First-principles data

Compound  Space group  Functional  Result
La3RhGa2  Pnma  r2SCAN  worst-axis ρ_0λ 68.2 ×10⁻¹⁶ Ω m²
MgMn2C  P6_3/mmc  r2SCAN  worst-axis ρ_0λ 54.5 ×10⁻¹⁶ Ω m²
MnPt8Al2  C2/m  r2SCAN  worst-axis ρ_0λ 26.1 ×10⁻¹⁶ Ω m²
Y2CoAuAl4  Amm2  r2SCAN  worst-axis ρ_0λ 40.7 ×10⁻¹⁶ Ω m²
YbCuGe  P6_3/mmc  r2SCAN  worst-axis ρ_0λ 16.8 ×10⁻¹⁶ Ω m²
La2Fe5Co12  R-3m  r2SCAN  worst-axis ρ_0λ 20.5 ×10⁻¹⁶ Ω m²; transport spin polarization 80 %
MgRh4B4  P4_2/nmc  r2SCAN  worst-axis ρ_0λ 19.0 ×10⁻¹⁶ Ω m²
SnTaS2  P-6m2  r2SCAN  worst-axis ρ_0λ 58.6 ×10⁻¹⁶ Ω m²
Fe3Ru  P4/mmm  r2SCAN  worst-axis ρ_0λ 12.3 ×10⁻¹⁶ Ω m²; transport spin polarization 19 %
Cr2Pd9Zn  P4/mmm  r2SCAN  worst-axis ρ_0λ 15.5 ×10⁻¹⁶ Ω m²
YPd2Au  P4/mmm  r2SCAN  worst-axis ρ_0λ 34.1 ×10⁻¹⁶ Ω m²
YPt9In2  P4/mmm  r2SCAN  worst-axis ρ_0λ 16.4 ×10⁻¹⁶ Ω m²
Sc4AuSiC2  P-6m2  r2SCAN  worst-axis ρ_0λ 102 ×10⁻¹⁶ Ω m²
La2Mg3In4  Cmce  r2SCAN  worst-axis ρ_0λ 34.0 ×10⁻¹⁶ Ω m²
Nb3Ru4Cu  I4/mmm  r2SCAN  worst-axis ρ_0λ 30.1 ×10⁻¹⁶ Ω m²
LiAc2Pt4Si3  P-4m2  r2SCAN  worst-axis ρ_0λ 31.9 ×10⁻¹⁶ Ω m²
YFeRuP2  I-4m2  r2SCAN  worst-axis ρ_0λ 20.5 ×10⁻¹⁶ Ω m²
Y6InSi2Se3  C2/m  r²SCAN+rVV10  worst-axis ρ_0λ 74.8 ×10⁻¹⁶ Ω m²
Tl2InUS4  P2/m  r²SCAN+rVV10  worst-axis ρ_0λ 127 ×10⁻¹⁶ Ω m²; transport spin polarization 22 %
ordered Hf1.5Zr0.5Au  P4mm  r2SCAN  worst-axis ρ_0λ 32.3 ×10⁻¹⁶ Ω m²
La2Ge2Se  R-3m  r²SCAN+rVV10  worst-axis ρ_0λ 67.7 ×10⁻¹⁶ Ω m²
La11Ni4In9  Cmmm  r2SCAN  worst-axis ρ_0λ 75.5 ×10⁻¹⁶ Ω m²
Co3Al2Si3  P-1  r2SCAN  worst-axis ρ_0λ 40.1 ×10⁻¹⁶ Ω m²; transport spin polarization 73 %
ScCoB4  Pbam  r2SCAN  worst-axis ρ_0λ 21.5 ×10⁻¹⁶ Ω m²